Calculated properties

At the DFT (r2SCAN) level, a (110) slab of ThPdSn (F-43m, no. 216) (11.9 Å thick layer) shows a surface energy γ of 1.43 J/m².